{"compound": "ZB InP", "system": "(Cd(In)–Si(In)) defect complex, charge 0, Cs symmetry, local vibrational mode: the 7th highest of 8 found about its light atoms, in a phonon gap", "method": "r2SCAN", "remark": "its lab check passed, but had no case like this; further local modes may be missing", "harmonic vibrational frequency [cm^-1]": 206, "harmonic wavenumber for ²⁸Si → ³⁰Si isotopic substitution at the Si atom of the defect [cm^-1]": 204}
{"compound": "a-SiO2 terminated by OH at an areal density of 4.1 nm⁻²", "system": "loss peak (mostly the bend of OH bonded to Si) in the infrared difference spectrum (after less before, reacting groups only, field normal to the surface, 20 cm-1 line width) of the step O-H* + (O)2Hf(C5H5)(NMe2)* → (O)3Hf(C5H5)* + HNMe2 (earlier: HfCp(NMe2)3 binds at O-H and loses NMe2 as HNMe2, then the grafted group loses NMe2 as HNMe2 to another O-H), cell covering 1.5 square nanometres", "method": "r2SCAN+rVV10", "remark": "such values missed their lab check in r2SCAN+rVV10; one small patch, and a learned potential made the glass; the product may have lower forms", "harmonic frequency [cm^-1]": 1141}